Computed values

formula	symmetry	case	theory	remark	result
gaseous ethanol (EtOH)	-	C atom (bonded to 3 H and C), isolated-molecule calculation	r²SCAN on r²SCAN+rVV10 geometries	-	Bader charge of C (ground state) 0.05 e; Bader charge of C (with the core hole, counting its charge) -1.10 e
the gas-phase dissociation Si(OtBu)2 → Si(OtBu) + OtBu	-	-	B2GP-PLYP-D3(BJ)//ωB97X-D3(BJ)	not checked against measurements	bond dissociation energy at 0 K 4.83 eV
a-InGaZnO₄ (cooling rate 3 K/ps)	-	O atom (bonded to 2 In, 1 Ga and 1 Zn; 3.24 Å from the defect) at an O vacancy holding one H (charge +1; as H on metal; the missing O was bonded to 3 In and 1 Zn; nearest metals Zn at 2.0 Å, In at 2.0 Å, In at 2.7 Å, In at 3.1 Å and Ga at 3.3 Å)	r²SCAN	not checked against measurements; a learned potential made the glass; without the cell's charged background, about 0.2 eV higher per unit of positive charge; with the core hole its sign may differ	initial-state O 1s binding-energy shift (relative to its element's mean in the defect-free film) 0.06 eV; initial-state O 1s binding-energy shift (relative to the same atom without the defect) 0.00 eV
amorphous SiO2 with 4.1 OH per nm²	-	etch step (*O)3SiF + HF(g) → (*O)2SiF2 + *OH (HF breaking the Si-O back bond, with a neighbouring group of the surface as the proton's relay), at a site where one Si atom starts bonded to F at 1.58, O at 1.60, O at 1.61, O at 1.63 Å, 1.45 nm² cell	r²SCAN+rVV10	not checked against measurements; one patch of a glass that a learned potential made; one site of one small amorphous model; the reference surface relaxed to a lower form; the surface is metastable, as it has a lower form	adsorption energy before reaction (negative if bound) -0.65 eV; reaction energy (from the separated reactants to the product) -1.40 eV
reaction Ti(C6H6)2(g) + 6 AlH(CH3)2(g) → TiAl(s) + 5 Al(CH3)3(g) + 3/2 C6H6(g)	-	-	RPBE//rev-vdW-DF2	this method missed its lab check, putting depositions too far uphill	electronic reaction energy -5.12 eV; reaction free energy with each gas at 1 bar (200 °C) -4.17 eV; reaction free energy with each gas at 1 bar (300 °C) -4.09 eV; reaction free energy with each gas at 1 bar (400 °C) -4.00 eV
4H-SiC	-	O_C, minimum-energy configuration at every charge state	HSE06	not checked against measurements	change in formation energy at a hydrostatic volume change of -1.5% (charge +1, Fermi level at the valence band top) 26 meV; change in formation energy at a hydrostatic volume change of +1.5% (charge +1, Fermi level at the valence band top) -27 meV; change in formation energy at +2% biaxial strain in the (001) plane (charge +1, Fermi level at the valence band top) -90 meV; change in formation energy at -1% strain under uniaxial stress along [100] in the most favourable orientation (charge +1, Fermi level at the valence band top) 29 meV; change in formation energy at +1% strain under uniaxial stress along [100] in the most favourable orientation (charge +1, Fermi level at the valence band top) -35 meV
the gas-phase ion-pair formation e⁻ + CBr2I → CBrI⁺ + Br⁻ + e⁻	-	-	CCSD(T)//ωB97X-D3(BJ)	not checked against measurements	thermochemical threshold energy at 0 K 7.51 eV
amorphous In-Ga-Zn oxide (In:Ga:Zn = 1:2:1)	-	Ga atom (bonded to 4 O; 3.35 Å from the defect) at an O vacancy (charge +2; the missing O was bonded to 3 In; nearest metals In at 2.3 Å, In at 2.5 Å, In at 2.7 Å, Ga at 3.3 Å and Ga at 3.9 Å)	r²SCAN	such values missed their lab check; a learned potential made the glass; the sign means little, as η is near 1	quadrupole coupling C_Q of ⁷¹Ga 10.3 MHz; field-gradient asymmetry η 0.97
bare Ru(0001)	-	reaction [C2H4S2]H* + Ru(EtCp)2 → [C2H4S2]Ru(EtCp)* + EtCpH (Ru(EtCp)2 = bis(ethylcyclopentadienyl)ruthenium) at a full inhibitor layer of 1,2-ethanedithiol (bound by ethanedithiol → C2H5S2* + ½ H2; 3.2 per nm²), 1.57 nm² cell, gas at 10 Pa	transition-state theory on optB88-vdW//r²SCAN+rVV10	not checked against measurements; with estimated vibrations	log10 of the rate constant of the reaction from the adsorbed state in s⁻¹ (250 °C) -1.7
HfO₂(1̄11) (monoclinic, fluorinated, 18.3 F/nm²)	-	one impact of a neutral 25 eV F atom, incidence along the surface normal, impact parameter 1.14 Å with respect to F at height 1.0 Å and 1.30 Å with respect to Hf at depth 0.5 Å, surface temperature 0 K, depth counted downward from the top host atom	r²SCAN molecular dynamics	one trajectory, not a mean	gain in potential energy (at 26.7 fs) 7.48 eV; gain in potential energy (at 32.2 fs) 7.96 eV; gain in potential energy (at 39.6 fs) 11.55 eV; gain in potential energy (at 93.7 fs) 14.77 eV; gain in potential energy (at 177.8 fs) 10.37 eV; gain in potential energy (at 239.6 fs) 9.60 eV
gas-phase ion-pair formation e⁻ + SiBr(NMe2)2 → SiBr(NMe2)⁺ + NMe2⁻ + e⁻	-	-	B2GP-PLYP-D3(BJ)//ωB97X-D3(BJ)	not checked against measurements	thermochemical threshold energy at 0 K 9.87 eV
gas-phase DEA pathway from ReO₃(OH) to the fragment anion OH⁻ and its neutral counterpart ReO₃	-	-	CCSD(T)//ωB97X-D3(BJ)	not checked against measurements; some of this molecule's thresholds have a large triples correction	thermochemical threshold energy at 0 K 2.77 eV
Si–N bond cleavage by OH⁻ at Si(NH₂)₂-NH in the Si(NH₂)₂NH(SiH₂NH)₂ ring (silicon nitride cluster model) in aqueous solution	-	3 added explicit waters, c(etchant) = 1 mol/L, associative path instead of the lowest path located	ωB97M-V/SMD//B3LYP-D4	this method missed its lab check; ωB97M-V's Si-N barriers are far below those from measured etch rates	Gibbs energy barrier at 25 °C (largest rise from the reactants or any minimum reached first) 71.4 kJ/mol
gaseous BFI	-	name: fluoroiodoboron	r²SCAN-D4//ωB97X-D3(BJ)	-	adiabatic ionization energy 7.57 eV
Li2MgPb	Fm-3m	r2SCAN structure	PBEsol	-	product ρλ of resistivity and mean free path (constant mean free path) 17.8 ×10⁻¹⁶ Ω m²
reaction 4 Al(CH3)3(g) + 1/2 [ScI3]2(g) → Al3Sc(s) + AlI3(g) + 6 C2H6(g)	-	-	rev-vdW-DF2	this method missed its lab check, putting depositions too far uphill	electronic reaction energy -3.43 eV; reaction free energy with each gas at 1 bar (200 °C) -3.11 eV; reaction free energy with each gas at 1 bar (300 °C) -3.13 eV; reaction free energy with each gas at 1 bar (400 °C) -3.12 eV
bare W(110)	-	reaction Hf(NMe2)4 → Hf(NMe2)3* + NMe2* (Hf(NMe2)4 = tetrakis(dimethylamido)hafnium) at a full inhibitor layer of butylphosphonic acid (bound by BuPO3H2 → PC4H10O3* + ½ H2; 5.4 per nm²), less one molecule per cell,, 1.48 nm² cell	r²SCAN+rVV10	not checked against measurements; from a constrained structure, not a true saddle; the inhibitors move aside, over an unknown barrier; the reference layer relaxed to a lower form	transition-state energy (relative to the separated reactants) 7.43 eV; activation barrier (from the adsorbed state) 8.16 eV; shift of the transition-state energy by the inhibitor (inhibited less uninhibited surface, each at its best site) 11.02 eV
interstitial C near the interface of SiO₂ with the ±c faces of 4H-SiC	-	6.1 Å into the 4H-SiC from interface 2, the C face, (000-1), of 4H-SiC against SiO2, bonded to 1 C + 2 Si at charge +2, bonded to 4 Si at charge -2	HSE06	one site in one model; a lower state of another sort isn't counted; this method missed its lab check	effective correlation energy U (charge +1) 0.71 eV
amorphous In-Ga-Zn-O (In:Ga:Zn = 2:2:1)	-	In atom (bonded to 6 O and 1 H; to 6 O without the defect; 2.08 Å from the defect) at interstitial H (charge -1; as H on metal; nearest metals Zn at 1.9 Å, In at 1.9 Å, In at 2.1 Å, In at 3.2 Å and In at 3.3 Å)	r²SCAN	not checked against measurements; a learned potential made the glass; usually not the lowest form at this charge; without the cell's charged background, about 0.2 eV higher per unit of positive charge; with the core hole its sign may differ	initial-state In 1s binding-energy shift (relative to its element's mean in the defect-free film) -0.16 eV; initial-state In 1s binding-energy shift (relative to the same atom without the defect) 0.07 eV
a free-standing (001) film of 6 cation layers cut from polar orthorhombic (Pca21) ZrO2	-	polar axis c, with 1 × (Cl⁻ added on the positive face and H⁺ added on the negative face) per 27 Å² cell	r²SCAN+rVV10	not checked against measurements; sensitive to the arrangement of H	vacuum level at the polarization's positive face minus that at its negative face 0.30 eV
short-circuited capacitor of (100)-oriented tetragonal ZrO₂ (space group P42/nmc) with (110)-oriented molybdenum electrodes	-	8 cation planes thick, clamped to the polar phase's lattice, pseudocubic indices, fourfold axis in the plane along the polar phase's long axis, bcc Mo strained to fit the film, abrupt single-domain model	PBEsol with a finer k-mesh on r²SCAN+rVV10 geometries	not checked against measurements	energy relative to the same capacitor with a polar film 30 meV per formula unit
amorphous form of In₂O₃	-	O atom (bonded to 4 In; 2.60 Å from the defect) at interstitial H (charge -1; as H on metal; nearest metals In at 1.8 Å, In at 2.0 Å, In at 2.2 Å, In at 3.0 Å and In at 3.4 Å)	r²SCAN	not checked against measurements; a learned potential made the glass; usually not the lowest form at this charge; includes a lasting rearrangement of the glass; without the cell's charged background, about 0.2 eV higher per unit of positive charge; with the core hole its sign may differ	initial-state O 1s binding-energy shift (relative to its element's mean in the defect-free film) -0.13 eV; initial-state O 1s binding-energy shift (relative to the same atom without the defect) -0.12 eV
gaseous Mg(OSiMe3)2	-	-	PBE0-D3(BJ)	-	Mg-O distance (centre to ligand) 1.780 Å; intrinsic atomic orbital charge on the central Mg 1.73 e; Bader charge on the central Mg 1.76 e
Si	-	(Cᵢ + Hᵢ) complex, charge 0, C1 symmetry, local vibrational mode: the 4th highest of 7	r²SCAN	-	isotope shift of the harmonic wavenumber (¹³C in place of ¹²C at the defect's C) -22.4 cm-1; isotope shift of the harmonic wavenumber (³⁰Si in place of ²⁸Si at a Si 1.83 Å from the defect's C) -3.8 cm-1